clean Ge(001)-2×1, reaction SiF4(g) → SiF3* + F* (dissociative adsorption; the two halves go to the two atoms of one dimer) at whichever two nearby dimer atoms give the lowest path (bare Ge and bare Ge), 2.56 nm² cell / HSE06-D3(BJ)//r2SCAN+rVV10 (remark: not checked against measurements) / precursor-state adsorption energy before reaction (negative = bound) -0.36 eV / reaction energy from separated reactants to product -0.54 eV
hydroxylated m-HfO₂(-111) (2.3 terminal OH, 2.3 bridging OH and 2.3 H₂O per nm²), reaction O-H* + SiH(NMe2)3 → O-SiH(NMe2)2* + HNMe2 (first ligand exchange), 1.31 nm² supercell / RPBE//r2SCAN+rVV10 (remark: not checked against measurements) / precursor-state adsorption energy before reaction (negative = bound) 0.65 eV / reaction energy from separated reactants to separated products 0.06 eV / E(separated products, best site found) − E(separated reactants) 0.03 eV / reaction energy excluding product desorption (separated reactants to adsorbed products) 0.26 eV / energy cost of desorbing the gaseous product from the surface -0.19 eV
(2×1) Si₀.₅Ge₀.₅(100) with one hydrogen atom chemisorbed on each atom of the surface dimers, etch step (*Ge)2(*SiH)Ge• + XeF2(g) → (*Ge)2(*SiH)GeF + XeF(g) (the dangling bond taking F from XeF2), cell area 1.22 nm² / r2SCAN+rVV10 (remark: not checked against measurements; one random arrangement of the alloy) / adsorption energy of the pre-reaction complex (negative if exothermic) -0.23 eV
α-cristobalite SiO₂(101) with 2.4 –OSiMe3 and 2.4 OH per square nanometre, reaction O-H* + InMe3 → O-InMe2* + CH4 (first ligand exchange), cell area 1.63 nm² / HSE06-D3(BJ)//r2SCAN+rVV10 (remark: not checked against measurements) / energy of adsorption of the unreacted species (exothermic taken as negative) -0.69 eV / reaction energy from separated reactants to separated products -1.13 eV / reaction energy at the best site found, after byproduct desorption and relative to the separated reactants -1.53 eV / energy change on going from infinitely separated reactants to surface-bound products, before any desorb -1.36 eV / ΔE for desorption of the volatile product 0.23 eV
(100) silicon with a 2×1 dimer reconstruction and every dimer atom singly Cl-terminated, etch step (*Si)2(*SiCl)SiCl + H2O(g) → (*Si)2SiCl(OH) + *SiHCl (H2O breaking the Si-Si dimer bond), cell area 1.18 nm² / HSE06-D3(BJ)//r2SCAN+rVV10 with a ωB97M-V cluster correction (remark: not checked against measurements) / adsorption energy of the pre-reaction complex (negative if exothermic) -0.33 eV
fluorinated β-Ga2O3(010), with 11.6 F per nm², ligand transfer F* + SiCl(CH3)3 → Cl* + SiF(CH3)3, which hands Cl to a top Ga atom (originally bonded to 3 F and 2 O), 1.37 nm² cell / HSE06-D3(BJ)//r2SCAN+rVV10 (remark: not checked against measurements; the surface is metastable, as it has a lower form) / adsorption energy of the unreacted molecule (negative = exothermic) -0.99 eV / reaction energy from the separated reactants to the separated products -0.83 eV / E(adsorbed products) − E(separated reactants) -1.67 eV / desorption energy of the gaseous reaction product 0.84 eV
otherwise H-covered 4H-SiC(0001) with bilayer steps, reaction CH3Cl(g) → CH3* + Cl* (dissociative adsorption) at two neighbouring atoms of a step's edge (bare C and bare C), 2.62 nm² cell / RPBE//r2SCAN+rVV10 (remark: not checked against measurements; its electronic state is in doubt) / precursor-state adsorption energy before reaction (negative = bound) 0.14 eV
a-Si₃N₄ surface model with 4.3 NH₂ sites and 4.3 NH sites per nm², etch step (*N)3Si(NH2) + HCl(g) → (*N)3SiCl + NH3(g) (HCl replacing NH2), initial d(Si-N) = 1.72, 1.75, 1.77, 1.77 Å at the reacting Si, 1.72 Å bond broken, cell area 1.16 nm² / HSE06-D3(BJ)//r2SCAN+rVV10 with a CCSD(T) cluster correction (remark: not checked against measurements; a proton is already shared or passed in the adsorbed state; one patch of a glass that a learned potential made; one site of one small amorphous model; the surface is metastable, as it has a lower form) / adsorption energy of the pre-reaction complex (negative if exothermic) -1.21 eV
hydroxylated bixbyite In2O3(111), with 3.4 bridging OH per nm², reaction O-H* + SiH3(NiPr2) → O-SiH3* + HNiPr2 (first ligand exchange), 1.78 nm² cell / ωB97M-V//r2SCAN+rVV10 (remark: not checked against measurements) / precursor-state adsorption energy before reaction (negative = bound) -0.86 eV / reaction energy from separated reactants to separated products 0.10 eV / E(separated products, best site found) − E(separated reactants) -0.92 eV / reaction energy excluding product desorption (separated reactants to adsorbed products) -1.21 eV / energy cost of desorbing the gaseous product from the surface 1.31 eV
(0001) surface of fluorinated α-Al₂O₃, 15.3 F atoms/nm², ligand transfer F* + TaCl5 → Cl* + TaFCl4, which hands Cl to a top Al atom (originally bonded to 3 O and 3 F), 1.37 nm² supercell / rev-vdW-DF2//r2SCAN+rVV10 (remark: not checked against measurements) / adsorption energy of the unreacted molecule (negative = exothermic) -0.28 eV / energy of the separated products relative to the separated reactants, in the most stable surface configuration found 0.83 eV
a-Ta₂O₅ (4.7 OH/nm²), etch step *Ta + *OH + HI(g) → *Ta-I + H2O(g) (HI turning OH into H2O), r(Ta–O) 1.86, 1.90, 1.93, 1.97, 2.16 and 2.17 Å in the initial state, 1.27 nm² cell / RPBE//r2SCAN+rVV10 (remark: not checked against measurements; one patch of a glass that a learned potential made; the surface is metastable, as it has a lower form) / adsorption energy of the pre-reaction complex (negative if exothermic) 0.07 eV / reaction energy from separated reactants to separated products -0.19 eV / E(separated products) − E(separated reactants) at the best site found -0.37 eV / final-state energy relative to the separated reactants (products still adsorbed) -0.05 eV
bare In0.5Ga0.5As(110), etch step *InF + HF(g) → *InF-F + H (on 1 As) (HF splitting its H-F bond; once the site has reacted with 1 HF), 1.46 nm² cell / r2SCAN+rVV10 (remark: not checked against measurements; the alloy is an ordered stand-in) / adsorption energy of the pre-reaction complex (negative if exothermic) -1.26 eV
(100)-oriented MgO with a clean surface, ligand transfer O* + CH3COCl → O-CO(CH3)* + Cl*, which hands Cl to a top Mg atom (originally bonded to 5 O), 1.41 nm² supercell / rev-vdW-DF2//r2SCAN+rVV10 (remark: not checked against measurements) / adsorption energy of the unreacted molecule (negative = exothermic) -0.40 eV / reaction energy relative to the separated reactants -1.17 eV
(100)-oriented LiF surface, ligand transfer F* + Al(CH3)2(OCH3) → OCH3* + AlF(CH3)2, which hands OCH3 to a top Li atom (originally bonded to 5 F), 1.18 nm² supercell / r2SCAN+rVV10 (remark: not checked against measurements) / adsorption energy of the unreacted molecule (negative = exothermic) -1.57 eV / reaction energy from the separated reactants to the separated products 0.42 eV / E(adsorbed products) − E(separated reactants) -1.02 eV / desorption energy of the gaseous reaction product 1.44 eV
otherwise H-covered AlN(0001), reaction GaCl(g) + NH2* → NH(GaHCl)* (insertion in a surface bond) at a surface Al atom, H on three top atoms in four, a neighbouring Al bears H, 1.00 nm² cell / rev-vdW-DF2//r2SCAN+rVV10 (remark: not checked against measurements; the surface rearranged as it relaxed) / precursor-state adsorption energy before reaction (negative = bound) -2.06 eV
fluorinated m-ZrO₂(-111) with 18.0 F/nm², ligand transfer F* + Si(CH3)3(NMe2) → NMe2* + SiF(CH3)3, which hands NMe2 to a top Zr atom (originally bonded to 5 F and 3 O), 1.33 nm² supercell / RPBE//r2SCAN+rVV10 (remark: not checked against measurements; the starting site has a lower form; the surface is metastable, as it has a lower form) / adsorption energy of the unreacted molecule (negative = exothermic) 0.49 eV / reaction energy from the separated reactants to the separated products 0.08 eV / E(adsorbed products) − E(separated reactants) 0.31 eV / desorption energy of the gaseous reaction product -0.23 eV / energy of the separated products relative to the separated reactants, in the most stable surface configuration found 0.05 eV
wurtzite ZnO(10-10) with a hydroxylated surface: terminal OH 3.0 nm⁻², bridging OH 3.0 nm⁻², H₂O 3.0 nm⁻², reaction O-H* + Hf(NMe2)4 → O-Hf(NMe2)3* + HNMe2 (first ligand exchange), 1.34 nm² supercell / RPBE//r2SCAN+rVV10 (remark: not checked against measurements) / precursor-state adsorption energy before reaction (negative = bound) 0.96 eV / reaction energy from separated reactants to separated products -0.38 eV / E(separated products, best site found) − E(separated reactants) -0.46 eV / reaction energy excluding product desorption (separated reactants to adsorbed products) 0.58 eV
bare zinc-blende ZnS(110), etch step ClF3(g) → ClF2 (on 1 S and 1 Zn) + F (on 1 Zn) (ClF3 breaking its Cl-F bond), 1.22 nm² cell / HSE06-D3(BJ)//r2SCAN+rVV10 (remark: not checked against measurements) / adsorption energy of the unreacted molecule (negative = exothermic) -0.91 eV / reaction energy relative to the separated reactants -1.29 eV